Computed values

SrAg4Sb2 [R-3m], uniaxial strain ∥ [11-20]: +3% | rVV10 | calculated bandgap 0.00 eV
PbBr2 [P3m1] | rVV10 (remark: without LO-TO splitting) | highest-frequency Γ mode without LO–TO splitting 141 cm⁻¹
PdSe2 [P21/c], biaxially strained by -2% in the (001) plane | r2SCAN+rVV10 | strain-induced change in total energy 4.077 meV per atom | average in-plane stress (tensile positive) -1.472 GPa
cubic spinel CdIn2O4, biaxially strained by -2.4% in the (111) plane | MACE-MPA-0 (machine-learned potential) | strain-induced change in total energy 11.84 meV per atom | average in-plane stress (tensile positive) -5.598 GPa
Co2PtNiAlSi [I212121] | PET-OMat-S (machine-learned potential) | S-wave velocity of the polycrystalline material 2.088 km/s | θD^el 293.4 K
Cd2SrWO6 [C2/m] | DFT-LDA | average volume per atom 13.4 Å³ per atom
Ba2Sr4Ni2SO7 [P-1] | GAM | net spin moment 0.25 μB/atom
Cu2GaAlS3Se [P1] | PET-MAD-S 1.6 (machine-learned potential) | bulk modulus 75 GPa